{"formula": "Sc2TiFe5Co", "sg": "P-3m1", "xc": "DFT (r2SCAN)", "bulk modulus K [GPa]": 130}
{"formula": "monoclinic Cs₂AsSe₂", "sg": "#12", "xc": "HSE06+D3", "cell volume per atom [Å³ per atom]": 36.8}
{"formula": "rhombohedral In₁₅SbO₂₄", "sg": "#146", "xc": "hybrid DFT (HSE06)", "theoretical smallest direct band-gap energy E_g,dir [eV]": 2.04, "theoretical fundamental gap including spin–orbit effects [eV]": 1.46, "D_calc [g/cm3]": 7.02, "E_compound − E_competing phases [meV per atom]": 30}
{"formula": "orthorhombic AlBN₂", "sg": "#33", "xc": "DFT (r2SCAN)", "shear modulus [GPa]": 192, "Young's modulus [GPa]": 468}
{"formula": "orthorhombic BaB₅C₂N₂H₃", "sg": "#36", "xc": "hybrid DFT (HSE06)", "cell volume per atom [Å³ per atom]": 10.1}
{"formula": "IrGe4As3", "sg": "P1", "case": "(103) surface", "xc": "r²SCAN+rVV10", "remark": "may be polar", "surface energy per unit area [J/m^2]": 1.29}
{"formula": "monoclinic Sn₃SiO₅", "sg": "#4", "xc": "DFT (r2SCAN)", "D_calc [g/cm3]": 5.40, "E_compound − E_competing phases [meV per atom]": 91, "cohesive energy [eV/atom]": 5.03}
{"formula": "monoclinic Ti₉W₂O₂₄", "sg": "#5", "xc": "r²SCAN+rVV10", "formation enthalpy [eV/atom]": -3.11}
{"formula": "Hf2Zr4Pb2SnC4", "sg": "P-6m2", "xc": "DFT (r2SCAN)", "average surface energy of the equilibrium crystal shape [J/m^2]": 0.63, "area fraction of the dominant facet family in the Wulff shape [%]": 74, "flatness of the equilibrium crystal shape": 5.09, "Wulff shape elongation": 1, "sphericity Ψ of the equilibrium particle shape": 0.59, "formation energy at a particle size of 5 nm [eV/atom]": -0.689}
{"formula": "orthorhombic HfZrO₄", "sg": "#19", "case": "(110)-oriented surface", "xc": "DFT (r2SCAN)", "surface energy per unit area [J/m^2]": 1.65}
{"formula": "trigonal MgWN₂", "sg": "#144", "xc": "DFT (r2SCAN)", "cell volume per atom [Å³ per atom]": 10.0}
{"formula": "hexagonal Ti₉Mo₆N₁₄", "sg": "#193", "case": "(101̄0)-oriented surface", "xc": "DFT (r2SCAN)", "surface energy per unit area [J/m^2]": 2.36}
{"formula": "K19BaO(CN2)8F3", "sg": "Cm", "case": "(010) surface", "xc": "r²SCAN+rVV10", "surface energy per unit area [J/m^2]": 0.33}
{"formula": "trigonal Ba₃NiTa₂O₉", "sg": "#164", "xc": "r²SCAN+U", "shear modulus [GPa]": 87, "Young's modulus [GPa]": 219}
{"formula": "orthorhombic Ca₂Ga₂O₅", "sg": "#46", "xc": "hybrid DFT (HSE06)", "theoretical electronic band gap [eV]": 4.03}
{"formula": "tetragonal Sc₄WRu₅", "sg": "#83", "xc": "DFT (r2SCAN)", "D_calc [g/cm3]": 9.01, "cohesive energy [eV/atom]": 6.11, "density of states at the Fermi energy [per eV per atom]": 0.345}